First-principles data

We ran HSE06 on a molybdenum-for-aluminum substitution in monoclinic YAl3N4 (Cm) (atomically ordered alloy, substitution at the 2a Wyckoff site, 4 neighbouring N atoms, average site–N distance 1.95 Å) and found that its highest stable charge q is 3 e and its lower limit of the stable charge states is -1 e.

When a phosphorus-for-oxygen substitution in cubic yttrium sesquioxide (Ia-3) is calculated with DD-RSH-CAM (remark: a further charge may be stable; this method missed its lab check), the highest stable charge q is 5 e and the lower limit of the stable charge states is -1 e.